Computed values

[r2SCAN] Sc₆RuP₂ (space group P6̄2m, hexagonal), (101̄0) surface, slab thickness = 18.5 Å: average distance from each atom to its closest neighbor = 2.707 Å, film thickness (nucleus to nucleus) = 17.12 Å, min. internuclear distance = 2.596 Å
[r2SCAN] RhPd (space group P3̄m1, trigonal), (0001) surface, slab thickness = 8.9 Å: average distance from each atom to its closest neighbor = 2.670 Å, film thickness (nucleus to nucleus) = 6.639 Å, min. internuclear distance = 2.622 Å